orthorhombic Al2 Cu3 Sn1 (Amm2) by PBEsol → near-Fermi-level density of states (DOS, window half-width ≈ 0.2 eV) 0.356 states/eV per atom
monoclinic S4 Se2 Sn2 W1 (C2/m) by TM → near-Fermi-level density of states (DOS, window half-width ≈ 0.2 eV) 0.534 states/eV per atom
Ta4Pt5Pd (P4/mmm) by HSE06 → near-Fermi-level density of states (DOS, window half-width ≈ 0.2 eV) 0.496 states/eV per atom
monoclinic Ge4 Pd3 Ru1 (Pm), +3% biaxial strain in the (001) plane by TASK → near-Fermi-level density of states (DOS, window half-width ≈ 0.2 eV) 0.379 states/eV per atom